| Crystal | Symmetry | Method | Result |
|---|---|---|---|
| La4Zn2Al | R-3m | DFT-r2SCAN | nearest neighbours (La–Zn) 3.12 Å; nearest neighbours (La–Al) 3.28 Å |
| FeTa₄Se₈ | P6₃/mmc | DFT-r2SCAN | volume 20.7 Å³/atom |
| WPd₅Cu₄ | P4/mmm | DFT-r2SCAN | colour CIELAB (L*) 82; colour CIELAB (a*) 2; colour CIELAB (b*) 2; colour CIELAB (C*) 2 |
| PtRhO₄ | Cmmm | DFT-r2SCAN | magnetisation 0.16 T; spin polarisation at Fermi level -51 % |